Calculated properties

HSE06 hybrid DFT run on near-interface H_i at the GaN(1-100)/SiO2 interface, 4.6 Å into the amorphous SiO2 from interface 1, bonded to 1 O at charge +1, bonded to 1 Si at charge -1 (remark: one site in one model; a metastable level; its depth differs with its charge; this method missed its lab check; includes rebonding) finished: ε_vert(-1→0) − E_VBM(GaN) = 0.18 eV, structural relaxation energy after vertical charging, q = -1 to q = 0 = 2.50 eV, configuration-coordinate difference ΔQ between the 0 and -1 charge states = 9.2 amu^½ Å